DFT results

Calculations on the reaction Nb-O + HCl → Nb-Cl + H-O of one molecule with one Nb-O bond in vitreous Nb2O5 (post-reaction configuration for one typical 1.9 Å bond, original first shell of the attacked Nb: 6 O, of the leaving O: 3 Nb at 106° and 131° to the bond) with r2SCAN+rVV10 (remark: a learned potential made the glass; other bonds change too; the molecule falls apart with no barrier; the attacked bond doesn't fully break) yield a distance between the attacked Nb and the leaving O of 2.21 angstrom, a distance between the attacked Nb and the Cl of the molecule of 2.48 angstrom, a distance between the attacking molecule's chlorine and the transferring hydrogen of 2.94 angstrom and an O(leaving)–H(transferred) distance of 0.98 angstrom.